Simulation summary

Calculations on Sr2HfIrO6 (space group C2/m) with r2SCAN yield an energy of formation of -2.74 eV/atom. Calculations on InGaVF6 (space group P312) with r2SCAN+U yield an energy of formation of -2.68 eV/atom.